DFT results

Within DFT (PBE), iron arsenic sulfide in P21/c, No. 14 ((100) biaxial strain, ε_∥ = +2%, ε_⊥ = 0) (remark: doubtful) is found to have a harmonic mean of the directional hole effective masses of 1.718 mₑ.

Within r2SCAN meta-GGA, intermetallic CsBi in P21/c, No. 14 is found to have a harmonic mean of the directional hole effective masses of 0.625 mₑ.

the scandium gallium aluminum nitride ScGa4AlN6 in P3m1, No. 156 was studied in r2SCAN meta-GGA, where its harmonic mean of the directional hole effective masses equals 1.091 mₑ.

Within DFT (PBE), the indium gallium aluminum sulfide In2GaAlS6 in R3, No. 146 is found to have a harmonic mean of the directional hole effective masses of 0.658 mₑ.

Within DFT (PBE), ScZnAlO4 in R3m (+1.5% biaxial strain in the (0001) plane) (remark: doubtful) is found to have a harmonic mean of the directional hole effective masses of 1.737 mₑ.

Ge3Si3N8 in P-6, No. 174 ((0001) biaxial strain, ε = +1%) was studied in optB88-vdW (remark: doubtful), where its harmonic mean of the directional hole effective masses equals 3.446 mₑ.

Within DFT-LDA, alpha-Ga2O3 in R-3c (+2% uniaxial strain along [0001], other dimensions held) is found to have a harmonic mean of the directional hole effective masses of 1.291 mₑ.

MgZn2O3 in P3m1 (at 4 GPa) was studied in DFT (PBEsol) (remark: doubtful), where its harmonic mean of the directional hole effective masses equals 0.630 mₑ.

Within mBJ, the lithium lanthanum titanium oxide LiLaTi2O6 in I-42m, No. 121 (external pressure of 9 GPa) is found to have a harmonic mean of the directional hole effective masses of 3.089 mₑ.

Within DFT-LDA, scandium nitride in P63/mmc, No. 194 ([0001]–[1-100] shear strain: +3.38%) (remark: doubtful: the gap is so narrow that the bands may be inverted) is found to have a harmonic mean of the directional hole effective masses of 0.327 mₑ.

Within r2SCAN meta-GGA, the cesium platinum carbide Cs2PtC2 in P-3m1, No. 164 ((10-10) biaxial strain, ε = -1.5%) (remark: doubtful) is found to have a harmonic mean of the directional hole effective masses of 0.328 mₑ.

YSc2InN4 in I4/mmm (-2.4% uniaxial strain along [110], other dimensions held) was studied in DFT (PBEsol) (remark: doubtful), where its harmonic mean of the directional hole effective masses equals 0.454 mₑ.

SrHfO3 in Imma (+3% biaxial strain in the (001) plane) was studied in DFT (PBE) (remark: doubtful), where its harmonic mean of the directional hole effective masses equals 2.142 mₑ.

Within rev-vdW-DF2, the indium gallium phosphide InGa2P3 in I-4m2, No. 119 (-2.4% [100] uniaxial strain) is found to have a harmonic mean of the directional hole effective masses of 0.154 mₑ, an E_strain of 4.415 meV per atom and a uniaxial stress σ (positive in tension) of -2.792 GPa.

Within PBE+D3(BJ), Sn2SSe3 in P-3m1, No. 164 is found to have a harmonic mean of the directional hole effective masses of 0.679 mₑ.

Within DFT (PBEsol), Ge5SiN8 in Pm, No. 6 (remark: doubtful) is found to have a harmonic mean of the directional hole effective masses of 6.763 mₑ.

AgNaClBr in P3m1, No. 156 was studied in DFT (PBEsol) (remark: doubtful), where its harmonic mean of the directional hole effective masses equals 1.005 mₑ.

yttrium chloride in R-3, No. 148 (external pressure of 1 GPa) was studied in optB88-vdW, where its harmonic mean of the directional hole effective masses equals 1.151 mₑ.

the rubidium lanthanum sulfide RbLaS2 in R-3m, No. 166 (+0.8% [0001] uniaxial strain) was studied in r2SCAN meta-GGA, where its harmonic mean of the directional hole effective masses equals 0.746 mₑ.

Within r2SCAN meta-GGA, the lead calcium tin oxide PbCaSn2O6 in P4/mmm, No. 123 (remark: doubtful) is found to have a harmonic mean of the directional hole effective masses of 1.545 mₑ.

KNa2AsO4 in I-42m, No. 121 (in the unit cell of KAg2AsO4) was studied in PBE+D3(BJ), where its harmonic mean of the directional hole effective masses equals 4.021 mₑ.

spinel MgGa2O4 in Fd-3m (-1% biaxial strain in the (001) plane) was studied in DFT (PBE) (remark: doubtful), where its harmonic mean of the directional hole effective masses equals 1.470 mₑ.

Within DFT (PBEsol), Sc2O3 in C2/m (-2.4% uniaxial strain along [001]) is found to have a harmonic mean of the directional hole effective masses of 2.698 mₑ, an E_strain of 4.576 meV per atom and a uniaxial stress σ (positive in tension) of -4.716 GPa.

CsNaSeO4 in P-3m1, No. 164 was studied in DFT (PBEsol) (remark: doubtful), where its harmonic mean of the directional hole effective masses equals 4.403 mₑ.

Within r2SCAN meta-GGA, zirconium titanate in P4/mmm, No. 123 is found to have a harmonic mean of the directional hole effective masses of 0.601 mₑ.

Within TPSS, SnGe2O6 in C2, No. 5 ((001) biaxial strain, ε = +2.4%) is found to have a harmonic mean of the directional hole effective masses of 4.590 mₑ, an E_strain of 1.893 meV per atom and an average of the two in-plane principal stresses (tension taken as positive) of 1.009 GPa.

Li2NbSbO6 in R3, No. 146 was studied in PW91 (remark: doubtful), where its harmonic mean of the directional hole effective masses equals 2.677 mₑ.

GeSi2 in Cm, No. 8 was studied in DFT (PBEsol), where its harmonic mean of the directional hole effective masses equals 0.172 mₑ.

Within DFT (PBEsol), the magnesium cadmium zinc oxide Mg3CdZn2O6 in Cm, No. 8 ((001) biaxial strain, ε = +2%) (remark: doubtful) is found to have a harmonic mean of the directional hole effective masses of 0.981 mₑ.

Within DFT (PBEsol), HZO in P-4m2, No. 115 (remark: doubtful) is found to have a harmonic mean of the directional hole effective masses of 1.583 mₑ.

Within optB88-vdW, TiWO5 in Pm (+2% biaxial strain in the (001) plane) is found to have a harmonic mean of the directional hole effective masses of 1.978 mₑ.

Within revPBE, the tin carbide SnC7 in P-43m, No. 215 is found to have a harmonic mean of the directional hole effective masses of 0.369 mₑ.